Calculated properties

formula  space group  system  method  remark  result
NaSbI₄  #12  -  HSE06  -  calculated Eg (1L) 2.40 eV
cotunnite-type CaH₂  #62  interstitial calcium (Caᵢ)  r2SCAN with HSE06 band edges  -  trap level Et − Ev (+1/+2) 2.92 eV; trap depth Ec − Et (+1/+2) 1.13 eV; trap level Et − Ev (0/+1) 3.15 eV; trap depth Ec − Et (0/+1) 0.90 eV
RuPS  P21/c  Cl on S's site, in the growth that favours it most  r2SCAN with HSE06 band edges  -  defect formation energy ΔHD,q (q = +1, EF = EV) 0.94 eV; defect formation energy ΔHD,q (q = 0, EF = EV) 1.72 eV; defect formation energy ΔHD,q (q = -1, EF = EV) 2.82 eV
CsCl-type CsBr  -  cesium vacancy diffusion, q = -1  CCSD(T) embedded in RPA+  not checked against measurements  migration energy for a single jump over the shortest distance (4.33 Å) 0.39 eV